DFT results

* SrSnHfZrO6 (space group R3m): DFT (PBE) cell volume per atom 14.7 Å³ per atom